Relaxed structures from a DFT study of these cases:
- a Ga dangling bond (backed by two As and one O) with added O near the interface of Al2O3 on cation-terminated In0.5Ga0.5As(001)
- a Ga dangling bond (backed by two As and one O) near the interface of Al2O3 on cation-terminated In0.5Ga0.5As(001)

They can include metastable forms and reference structures, such as a clean host or a free molecule. Learned potentials proposed many of the starting structures, and made any amorphous part.

A periodic cell (Al58As48Ga28HIn28O99, charge -1), relaxed in r2SCAN:
262
Lattice="11.849 0 0 0 11.7451 0 0.4268 0.5867 31.418" pbc="T T T"
In 6.54 5.627 0.026
In 0.471 0.114 0.068
Ga 9.11 3.136 0.104
O 7.893 10.6 0.131
Ga 2.679 3.307 0.243
In 11.444 6.611 0.277
In 6.149 0.068 0.458
Ga 2.924 9.177 0.867
Ga 8.99 9.28 0.853
As 4.403 4.736 1.517
As 7.67 1.812 1.66
As 10.279 4.712 1.661
As 7.554 7.468 1.745
As 1.701 1.667 1.827
As 1.568 7.467 1.829
As 10.568 10.776 1.89
As 4.446 10.632 2.009
In 0.074 3.22 3.126
In 5.948 3.267 3.086
Ga 9.044 0.364 3.23
Ga 3.127 6.08 3.192
Ga 8.907 6.077 3.245
In 6.024 8.963 3.288
In 0.106 9.112 3.325
Ga 3.03 0.35 3.399
As 1.718 4.633 4.634
As 7.664 10.537 4.624
As 4.49 1.792 4.72
As 10.338 1.835 4.711
As 7.551 4.63 4.689
As 4.361 7.588 4.727
As 10.324 7.565 4.677
As 1.715 10.545 4.791
In 6.062 0.234 6.143
In 0.123 6.119 6.127
Ga 8.986 9.07 6.136
In 11.92 0.309 6.169
Ga 3.072 3.215 6.163
Ga 8.955 3.227 6.182
In 6.001 6.129 6.173
Ga 3.057 9.077 6.231
As 1.709 1.748 7.623
As 7.617 1.733 7.627
As 4.414 4.667 7.643
As 10.361 4.667 7.619
As 1.685 7.592 7.638
As 7.614 7.615 7.608
As 4.455 10.537 7.644
As 10.336 10.542 7.606
Ga 3.077 0.276 9.091
Ga 8.986 0.27 9.082
In 6.025 3.2 9.116
In 11.962 3.202 9.119
Ga 3.054 6.13 9.104
Ga 8.99 6.141 9.067
In 6.017 9.042 9.13
In 11.922 9.069 9.089
As 10.353 7.567 10.549
As 1.683 10.546 10.522
As 7.618 10.552 10.531
As 10.353 1.724 10.56
As 4.411 1.754 10.57
As 1.702 4.691 10.576
As 7.623 4.704 10.554
As 4.443 7.53 10.589
Ga 3.021 9.023 11.949
In 6.055 0.309 12.011
In 11.951 0.253 12.043
Ga 9.002 3.246 12.009
Ga 8.961 9.047 11.955
Ga 3.112 3.284 12.066
In 11.95 6.125 12.079
In 5.993 6.038 12.153
As 4.383 10.517 13.323
As 7.713 1.739 13.444
As 1.636 1.847 13.439
As 10.371 10.41 13.423
As 1.706 7.607 13.524
As 7.631 7.637 13.48
As 10.355 4.667 13.563
As 4.586 4.45 13.682
Ga 2.992 11.998 14.688
Ga 9.109 11.97 14.832
Ga 3.121 6.042 14.856
In 6 9.171 14.857
Ga 9.058 6.257 14.984
In 11.845 8.962 15.032
In 11.909 3.196 15.12
In 6.401 2.754 15.483
As 1.545 10.722 16.184
As 4.364 1.36 16.334
As 4.404 7.662 16.309
As 7.489 10.769 16.258
As 7.535 4.987 16.426
As 10.397 1.536 16.505
As 1.786 4.706 16.453
As 10.409 7.502 16.682
Ga 8.225 2.335 17.437
Ga 2.832 9.113 17.376
Ga 8.762 9.157 17.511
Ga 3.064 2.908 17.612
O 8.501 4.2 17.7
In 6.236 6.684 17.826
In 0.427 0.493 18.032
In 0.498 6.183 18.242
O 1.527 8.001 18.164
In 5.998 12.065 18.252
O 7.38 8.257 18.438
O 1.619 2.139 18.59
O 4.345 3.34 18.926
O 7.798 1.284 18.977
O 2.781 10.044 19.091
O 8.775 10.206 19.144
O 3.386 6.037 19.505
O 4.297 0.711 19.633
Al 1.348 8.971 19.601
O 0.733 4.655 19.747
O 5.702 10.258 19.7
Al 4.603 4.854 19.761
O 6.062 5.896 19.784
Al 7.242 9.372 19.801
O 11.505 9.36 19.847
O 11.69 11.783 19.98
Al 1.164 2.985 20.059
Al 10.216 10.674 20.139
Al 4.012 10.796 20.153
O 11.831 7.005 20.489
Al 4.39 2.264 20.566
Al 8.03 1.459 20.738
O 11.482 2.528 20.81
O 6.294 2.212 20.909
Al 3.129 6.832 20.989
O 2.3 8.343 20.961
O 9.61 0.512 21.145
O 2.615 2.961 21.081
Al 0.49 5.544 21.232
O 7.214 8.255 21.224
Al 11.025 8.369 21.347
O 4.784 4.05 21.355
Al 6.223 6.747 21.357
O 9.615 9.583 21.444
O 8.596 3.112 21.459
Al 11.45 0.872 21.639
O 3.207 10.641 21.823
Al 10.317 3.305 21.929
Al 6.75 3.706 21.884
O 7.37 11.927 21.937
O 2.154 5.68 21.988
O 4.576 6.955 21.995
O 4.325 1.246 22.19
O 10.991 4.928 22.219
O 6.964 5.46 22.343
O 1.275 0.95 22.393
Al 3.102 4.099 22.423
O 9.916 7.413 22.479
Al 8.517 8.578 22.511
O 0.36 9.074 22.534
Al 2.177 9.266 22.482
Al 6.013 1.121 22.595
Al 9.009 11.501 22.815
Al 2.902 12.14 22.817
O 10.893 11.472 23.069
O 11.035 2.344 23.247
O 6.565 2.728 23.352
Al 10.317 6.039 23.477
O 1.637 3.763 23.608
O 2.9 8.113 23.648
O 4.188 4.766 23.689
O 8.573 9.979 23.696
Al 1.068 2.081 23.794
Al 3.831 6.575 23.792
O 7.627 7.695 23.846
Al 11.83 10.238 23.834
O 8.856 1.184 23.955
Al 7.323 5.988 24.029
O 1.807 10.34 24.095
O 8.991 5.178 24.232
O 6.183 0.488 24.376
O 2.818 1.3 24.367
O 11.781 6.369 24.443
Al 7.351 1.798 24.6
Al 1.213 5.115 24.73
O 5.289 6.813 24.749
Al 10.34 1.678 24.888
Al 8.193 8.943 25.11
Al 2.42 8.989 25.111
O 12.117 1.466 25.237
Al 5.066 4.684 25.238
O 6.832 4.804 25.246
O 11.041 9.554 25.248
O 2.659 5.943 25.26
O 6.369 9.552 25.399
O 9.492 7.566 25.567
Al 8.563 4.145 25.709
Al 11.424 7.77 25.711
O 10.258 3.357 25.785
Al 6.097 11.239 25.843
Al 3.722 1.475 25.882
Al 5.413 8.164 25.9
O 4.654 3.044 25.96
O 7.846 2.529 26.075
O 1.265 8.312 26.228
O 3.747 8.764 26.233
O 9.773 0.497 26.27
O 1.058 4.306 26.311
O 4.595 11.811 26.541
O 8.609 9.701 26.707
Al 10.304 10.507 26.703
Al 0.767 1.05 26.84
O 4.56 5.367 26.915
Al 2.646 5.108 27.02
O 2.421 1.494 27.125
Al 11.442 3.663 27.089
Al 9.398 6.648 27.065
O 11.161 6.561 27.057
O 6.589 7.478 27.09
O 12.121 11.176 27.065
O 6.97 12.05 27.202
O 8.747 5.037 27.259
Al 8.483 1.273 27.361
Al 2.62 8.095 27.608
Al 4.885 3.666 27.731
O 11.573 2.067 27.871
O 1.941 6.449 27.992
Al 7.645 8.835 28.042
Al 5.621 6.333 28.136
O 3.131 3.811 28.209
O 10.839 9.451 28.215
O 4.184 7.56 28.421
Al 5.438 12.102 28.352
O 4.94 2.092 28.462
O 8.832 2.657 28.541
O 6.295 4.611 28.478
Al 12.13 6.201 28.454
O 8.88 7.459 28.476
O 6.072 9.712 28.453
Al 12.228 10.417 28.624
Al 8.039 4.211 28.724
O 11.768 4.49 28.689
O 1.976 9.526 28.697
Al 3.107 1.956 28.758
O 9.255 12.041 28.814
O 3.735 11.902 29.148
Al 10.57 1.414 29.225
Al 5.209 8.565 29.441
Al 10.008 8.473 29.465
O 8.452 9.498 29.527
O 11.45 7.181 29.682
O 11.762 11.772 29.723
O 6.204 7.113 29.753
Al 3.041 10.477 29.769
Al 8.092 11.158 29.79
O 6.539 12.031 29.831
O 1.74 2.128 29.914
Al 0.657 3.531 30.022
O 8.345 4.744 30.436
O 10.909 2.674 30.571
O 4.194 9.382 30.593
H 4.143 3.246 30.686
O 1.509 4.649 31.064
O 10.475 8.816 31.182
O 2.151 10.782 31.252

A periodic cell (Al58As48Ga28HIn28O99, net moment 1 μB), relaxed in r2SCAN:
262
Lattice="11.849 0 0 0 11.7451 0 0.4268 0.5867 31.418" pbc="T T T"
In 6.563 5.602 0.02
In 0.475 0.109 0.059
Ga 9.125 3.121 0.1
O 7.899 10.591 0.118
Ga 2.671 3.292 0.225
In 11.47 6.582 0.257
In 6.16 0.066 0.43
Ga 8.999 9.272 0.83
Ga 2.933 9.183 0.869
As 4.398 4.741 1.506
As 7.664 1.813 1.656
As 10.277 4.716 1.659
As 7.555 7.47 1.736
As 1.695 1.668 1.829
As 1.568 7.475 1.828
As 10.559 10.784 1.883
As 4.452 10.653 2.002
In 0.074 3.235 3.111
In 5.941 3.279 3.065
Ga 9.037 0.377 3.218
Ga 3.132 6.095 3.176
Ga 8.908 6.09 3.234
In 6.027 8.977 3.265
In 0.1 9.125 3.305
Ga 3.034 0.365 3.39
As 1.707 4.659 4.625
As 7.649 10.562 4.619
As 4.478 1.825 4.717
As 10.323 1.866 4.701
As 7.539 4.649 4.679
As 4.352 7.62 4.716
As 10.312 7.595 4.671
As 1.704 10.566 4.779
In 6.054 0.272 6.126
In 11.91 0.342 6.136
Ga 3.055 3.249 6.15
In 0.116 6.154 6.106
In 5.996 6.166 6.145
Ga 8.977 9.105 6.122
Ga 8.941 3.26 6.172
Ga 3.048 9.108 6.216
As 1.677 1.791 7.611
As 7.606 1.767 7.629
As 4.396 4.719 7.622
As 10.334 4.729 7.608
As 1.662 7.638 7.631
As 7.588 7.667 7.597
As 4.428 10.595 7.629
As 10.322 10.594 7.59
Ga 3.038 0.321 9.073
Ga 8.979 0.306 9.084
In 6.009 3.259 9.08
In 11.921 3.252 9.089
Ga 3.042 6.182 9.08
Ga 8.972 6.213 9.057
In 6 9.115 9.106
In 11.908 9.133 9.073
As 4.395 1.804 10.527
As 1.653 4.76 10.539
As 7.6 4.769 10.529
As 10.306 7.678 10.549
As 1.649 10.608 10.535
As 7.613 10.588 10.542
As 10.331 1.78 10.563
As 4.402 7.624 10.559
In 6.039 0.361 11.974
Ga 3.039 3.298 11.97
Ga 8.968 3.301 11.991
In 11.928 6.239 12.031
Ga 2.99 9.094 11.968
Ga 8.938 9.117 12.043
In 11.918 0.31 12.066
In 6.036 6.213 12.079
As 4.424 10.553 13.309
As 1.666 1.883 13.429
As 7.575 1.89 13.437
As 4.401 4.725 13.48
As 10.306 4.788 13.479
As 1.628 7.712 13.534
As 10.278 10.576 13.505
As 7.613 7.678 13.589
Ga 3.111 0.328 14.686
Ga 8.95 0.423 14.88
Ga 3.041 6.208 14.924
In 5.953 3.253 15.016
In 11.973 3.397 14.966
In 5.966 9.238 14.958
Ga 8.971 6.156 15.086
In 11.765 9.069 15.075
As 1.645 10.755 16.09
As 4.504 1.499 16.311
As 10.31 1.892 16.289
As 7.46 10.879 16.338
As 4.422 7.659 16.388
As 7.621 4.614 16.529
As 1.787 4.76 16.463
As 10.309 7.544 16.693
Ga 2.774 9.104 17.456
Ga 3.052 2.898 17.613
Ga 8.699 9.239 17.595
In 0.324 0.596 17.689
In 6.328 6.475 17.783
Ga 8.926 2.947 18.05
In 0.369 6.178 18.21
O 1.392 8.041 18.169
O 7.251 8.208 18.336
In 6.082 0.446 18.353
O 1.584 2.12 18.54
O 10.654 11.399 18.518
O 7.931 1.544 18.897
O 4.326 3.326 18.917
O 9.856 4.034 19.141
O 2.722 10.014 19.115
O 8.544 10.105 19.277
O 3.442 6.052 19.512
O 4.274 0.7 19.567
O 0.784 4.687 19.737
Al 1.299 8.903 19.704
O 5.617 10.229 19.717
Al 4.608 4.819 19.773
O 6.105 5.802 19.777
Al 7.069 9.241 19.788
Al 1.188 2.977 20.043
Al 10.111 10.698 20.03
Al 3.956 10.79 20.148
O 11.703 9.731 20.23
O 11.903 7.196 20.448
Al 4.384 2.22 20.58
Al 8.099 1.429 20.713
O 11.515 2.416 20.729
O 6.285 2.087 20.847
Al 10.174 3.66 20.829
Al 3.192 6.828 21.008
O 2.357 8.328 21.01
O 9.789 0.483 21.104
O 2.634 2.945 21.07
Al 0.536 5.661 21.169
O 7.203 8.162 21.204
O 8.55 3.087 21.336
O 4.827 3.982 21.345
Al 6.249 6.652 21.368
Al 11.057 8.5 21.486
O 9.594 9.62 21.485
Al 6.759 3.627 21.829
O 3.177 10.636 21.82
O 10.931 4.944 21.907
O 7.474 11.885 21.871
Al 11.324 1.137 22.047
O 2.172 5.685 21.971
O 4.623 6.905 22.017
O 4.349 1.163 22.166
O 7.015 5.372 22.318
O 1.272 0.934 22.421
Al 3.102 4.084 22.441
Al 6.057 1.031 22.548
O 9.939 7.395 22.468
Al 8.504 8.526 22.504
Al 2.206 9.255 22.528
O 0.405 8.993 22.726
Al 9.064 11.38 22.806
Al 2.896 12.119 22.842
O 10.904 11.444 23.184
O 11.174 2.329 23.347
O 6.606 2.641 23.284
Al 10.346 5.904 23.329
O 1.685 3.76 23.614
O 4.212 4.753 23.679
O 2.962 8.118 23.679
O 8.552 9.908 23.71
Al 3.835 6.552 23.821
O 7.613 7.622 23.823
O 8.92 1.121 23.909
Al 1.115 2.083 23.871
Al 11.891 10.247 23.944
Al 7.422 5.9 23.988
O 1.874 10.364 24.148
O 9.052 5.116 24.202
O 6.251 12.157 24.325
O 2.861 1.325 24.365
O 11.766 6.271 24.364
Al 7.418 1.738 24.537
Al 1.222 5.08 24.738
O 5.256 6.765 24.818
Al 10.403 1.642 24.878
Al 8.184 8.877 25.122
Al 2.449 8.975 25.144
Al 5.095 4.717 25.244
O 6.87 4.77 25.218
O 12.183 1.423 25.314
O 2.663 5.917 25.267
O 11.042 9.52 25.295
O 6.366 9.502 25.405
O 9.47 7.533 25.573
Al 8.606 4.091 25.691
Al 11.41 7.717 25.663
O 10.281 3.305 25.814
Al 6.123 11.204 25.818
Al 3.748 1.482 25.889
Al 5.406 8.13 25.936
O 7.868 2.475 26.03
O 4.67 3.055 25.964
O 1.266 8.258 26.204
O 1.083 4.269 26.32
O 3.751 8.752 26.287
O 9.795 12.204 26.268
O 4.624 11.804 26.511
O 8.601 9.66 26.721
Al 10.297 10.468 26.729
Al 0.802 1.004 26.906
O 4.57 5.351 26.944
Al 2.661 5.079 27.03
O 11.166 6.522 27.025
O 2.457 1.47 27.147
Al 11.47 3.612 27.091
Al 9.399 6.608 27.06
O 6.588 7.451 27.122
O 12.139 11.134 27.106
O 8.753 4.994 27.246
O 6.985 12.01 27.192
Al 8.498 1.234 27.332
Al 2.618 8.062 27.63
Al 4.902 3.647 27.732
O 11.605 2.037 27.92
O 1.944 6.418 27.999
Al 7.648 8.793 28.053
O 3.148 3.788 28.231
Al 5.623 6.306 28.164
O 10.83 9.423 28.245
Al 5.453 12.076 28.33
Al 12.126 6.173 28.431
O 4.963 2.068 28.461
O 8.849 2.614 28.538
O 6.31 4.585 28.495
O 8.888 7.412 28.483
O 4.181 7.531 28.459
O 6.083 9.69 28.473
Al 8.055 4.176 28.713
O 11.768 4.465 28.684
O 1.969 9.487 28.727
Al 12.217 10.381 28.662
Al 3.135 1.935 28.769
O 9.256 11.994 28.8
O 3.754 11.873 29.141
Al 10.543 1.393 29.228
Al 10.006 8.43 29.473
Al 5.215 8.546 29.459
O 8.448 9.447 29.553
O 11.449 7.142 29.675
O 6.211 7.094 29.774
Al 3.049 10.456 29.767
Al 8.086 11.116 29.771
O 11.745 11.749 29.751
O 6.546 12.011 29.819
O 1.767 2.109 29.936
Al 0.658 3.503 30.005
O 8.36 4.717 30.432
O 10.91 2.654 30.583
O 4.202 9.371 30.611
H 4.166 3.239 30.701
O 1.496 4.627 31.064
O 10.491 8.784 31.19
O 2.163 10.784 31.254

A periodic cell (Al58As48Ga28HIn28O99, net moment 1 μB), relaxed in r2SCAN:
262
Lattice="11.849 0 0 0 11.7451 0 0.4268 0.5867 31.418" pbc="T T T"
In 0.471 0.116 0.049
In 6.54 5.622 0.018
Ga 9.114 3.132 0.105
O 7.889 10.597 0.127
Ga 2.67 3.312 0.241
In 11.448 6.601 0.274
In 6.146 0.064 0.451
Ga 8.987 9.278 0.844
Ga 2.923 9.175 0.858
As 4.392 4.745 1.519
As 7.66 1.812 1.662
As 10.271 4.715 1.667
As 7.545 7.47 1.744
As 1.688 1.668 1.825
As 1.562 7.473 1.833
As 10.559 10.785 1.884
As 4.438 10.636 2.008
In 0.062 3.22 3.124
In 5.933 3.271 3.076
Ga 9.031 0.367 3.228
Ga 3.118 6.088 3.194
Ga 8.895 6.08 3.244
In 6.012 8.964 3.283
In 0.091 9.12 3.314
Ga 3.017 0.352 3.394
As 1.699 4.641 4.638
As 7.645 10.544 4.629
As 4.469 1.805 4.719
As 10.317 1.846 4.719
As 7.53 4.635 4.691
As 4.347 7.598 4.738
As 10.306 7.579 4.676
As 1.696 10.551 4.792
In 6.042 0.25 6.135
In 0.101 6.131 6.12
Ga 8.967 9.079 6.137
In 11.898 0.314 6.163
Ga 3.048 3.224 6.164
Ga 8.926 3.236 6.188
In 5.987 6.137 6.175
Ga 3.035 9.087 6.233
As 7.592 1.737 7.645
As 1.675 1.761 7.63
As 4.392 4.678 7.649
As 10.32 4.702 7.62
As 1.654 7.607 7.645
As 7.589 7.633 7.62
As 4.422 10.568 7.643
As 10.313 10.554 7.614
Ga 3.036 0.288 9.101
Ga 8.96 0.267 9.1
In 5.991 3.206 9.123
In 11.9 3.212 9.097
Ga 3.028 6.145 9.098
Ga 8.967 6.175 9.092
In 5.99 9.081 9.118
In 11.896 9.087 9.102
As 1.633 4.712 10.544
As 4.388 1.745 10.589
As 10.323 1.727 10.574
As 7.602 4.707 10.559
As 4.393 7.59 10.569
As 10.317 7.622 10.593
As 1.639 10.574 10.553
As 7.595 10.551 10.566
Ga 2.986 3.244 11.995
Ga 8.971 3.236 12.022
Ga 2.985 9.06 11.986
In 6.026 0.281 12.056
In 11.909 0.271 12.093
In 6.022 6.159 12.083
In 11.929 6.161 12.086
Ga 8.933 9.083 12.053
As 4.375 10.497 13.394
As 1.629 1.831 13.495
As 7.602 1.815 13.496
As 10.358 4.646 13.526
As 4.316 4.723 13.458
As 1.645 7.667 13.547
As 10.268 10.547 13.536
As 7.608 7.639 13.566
Ga 3.029 12.006 14.778
In 5.803 3.149 14.905
Ga 8.959 0.354 14.989
Ga 8.954 6.067 14.999
Ga 3.086 6.235 15.026
In 5.887 9.057 15.001
In 11.936 3.262 15.133
In 11.795 9.027 15.05
As 1.587 10.686 16.244
As 4.464 1.455 16.349
As 7.491 4.548 16.303
As 7.419 10.743 16.325
As 1.756 4.761 16.506
As 10.369 1.688 16.582
As 10.353 7.437 16.615
As 4.579 7.455 16.566
Ga 2.914 8.968 17.405
Ga 8.77 9.111 17.502
Ga 3.078 2.959 17.627
In 0.442 0.505 18.048
Ga 8.786 3.031 17.963
O 1.491 7.974 18.151
In 6.146 0.41 18.304
In 0.366 6.187 18.317
In 7.748 5.936 18.47
O 7.572 8.015 18.491
O 1.648 2.14 18.585
O 7.899 1.607 18.921
O 4.379 3.337 18.93
O 9.21 4.532 18.928
O 2.838 9.995 19.071
O 8.761 10.194 19.11
O 3.504 6.058 19.5
O 4.399 0.682 19.597
Al 1.369 8.978 19.577
Al 4.697 4.861 19.735
O 5.772 10.198 19.655
O 0.796 4.654 19.765
Al 7.272 9.252 19.771
O 11.52 9.349 19.835
O 6.237 5.758 19.902
O 11.685 11.775 19.966
Al 1.186 2.979 20.067
Al 10.211 10.659 20.127
Al 4.085 10.755 20.118
O 11.769 6.959 20.462
Al 4.408 2.257 20.563
Al 8.052 1.513 20.748
O 11.485 2.525 20.784
O 6.305 2.22 20.901
O 2.279 8.301 20.941
Al 3.159 6.814 20.978
O 9.604 0.507 21.112
O 2.636 2.929 21.08
Al 0.498 5.533 21.247
O 7.235 8.199 21.232
Al 11.026 8.354 21.336
O 4.787 4.045 21.357
Al 6.237 6.711 21.434
O 9.605 9.548 21.404
O 8.592 3.107 21.533
Al 11.448 0.876 21.638
O 3.229 10.61 21.779
Al 10.326 3.315 21.912
Al 6.734 3.714 21.916
O 7.377 11.944 21.912
O 2.171 5.672 21.975
O 4.586 6.948 22.008
O 4.335 1.203 22.159
O 11.008 4.922 22.245
O 1.284 0.929 22.374
Al 3.122 4.092 22.411
O 6.96 5.443 22.435
O 9.929 7.406 22.488
Al 8.53 8.565 22.517
O 0.366 9.057 22.516
Al 2.188 9.243 22.455
Al 6.015 1.104 22.599
Al 9.004 11.509 22.803
Al 2.908 12.102 22.798
O 10.888 11.451 23.029
O 11.048 2.316 23.213
O 6.536 2.711 23.364
Al 10.32 6.037 23.497
O 1.649 3.755 23.596
O 2.91 8.103 23.635
O 4.197 4.755 23.694
O 8.583 9.981 23.678
Al 1.09 2.066 23.777
Al 3.843 6.565 23.805
Al 11.838 10.232 23.809
O 8.862 1.183 23.947
O 7.64 7.703 23.859
Al 7.312 6.005 24.097
O 1.825 10.339 24.056
O 2.834 1.282 24.345
O 8.994 5.198 24.273
O 6.199 0.468 24.372
O 11.796 6.369 24.443
Al 7.355 1.791 24.6
Al 1.225 5.109 24.721
O 5.32 6.811 24.742
Al 10.35 1.677 24.876
Al 2.434 8.992 25.092
Al 8.209 8.955 25.109
O 12.128 1.456 25.218
Al 5.076 4.643 25.238
O 11.057 9.56 25.234
O 6.837 4.785 25.285
O 2.67 5.943 25.254
O 6.385 9.551 25.401
O 9.51 7.577 25.57
Al 8.576 4.136 25.719
Al 11.439 7.774 25.706
O 10.273 3.35 25.771
Al 6.103 11.232 25.846
Al 3.721 1.459 25.872
Al 5.428 8.164 25.898
O 4.658 3.02 25.964
O 7.86 2.517 26.076
O 1.28 8.32 26.214
O 3.76 8.765 26.214
O 9.784 0.496 26.261
O 1.071 4.302 26.304
O 4.599 11.803 26.539
O 8.622 9.708 26.707
Al 10.319 10.507 26.695
Al 0.767 1.05 26.829
O 4.568 5.353 26.907
Al 2.654 5.105 27.016
O 2.423 1.49 27.116
Al 11.452 3.666 27.081
Al 9.415 6.646 27.061
O 11.178 6.564 27.053
O 6.605 7.471 27.085
O 12.127 11.176 27.06
O 6.971 12.048 27.203
O 8.775 5.029 27.269
Al 8.491 1.261 27.354
Al 2.629 8.097 27.592
Al 4.891 3.659 27.733
O 11.58 2.07 27.864
O 1.953 6.451 27.983
Al 7.66 8.831 28.039
Al 5.632 6.324 28.124
O 3.135 3.808 28.208
O 10.85 9.448 28.213
Al 5.439 12.103 28.349
Al 12.143 6.203 28.45
O 4.196 7.56 28.401
O 4.942 2.089 28.472
O 8.857 2.648 28.544
O 6.308 4.603 28.474
O 8.892 7.456 28.472
O 6.088 9.705 28.454
Al 12.234 10.42 28.62
Al 8.052 4.204 28.723
O 11.778 4.492 28.682
O 1.982 9.524 28.689
Al 3.107 1.953 28.75
O 9.255 12.031 28.806
O 3.735 11.899 29.144
Al 10.555 1.428 29.212
Al 5.215 8.559 29.434
Al 10.019 8.47 29.462
O 8.462 9.491 29.53
O 6.203 7.102 29.749
O 11.461 7.178 29.683
O 11.758 11.779 29.715
Al 3.045 10.471 29.761
Al 8.09 11.15 29.781
O 6.538 12.027 29.829
O 1.747 2.133 29.917
Al 0.658 3.534 30.015
O 8.347 4.737 30.44
O 10.91 2.678 30.571
O 4.196 9.375 30.588
H 4.147 3.258 30.697
O 1.499 4.652 31.069
O 10.477 8.806 31.187
O 2.151 10.78 31.245
